First-principles data

Calculations on LuAlSi [No. 63] with RPBE (remark: not checked against measurements) yield an electron-phonon coupling constant λ of 0.282, a transport electron-phonon coupling constant λ_tr (along a) of 0.290, a transport electron-phonon coupling constant λ_tr (along b) of 0.282, a transport electron-phonon coupling constant λ_tr (along c) of 0.267 and a logarithmic average phonon energy ω_log of 19.8 meV.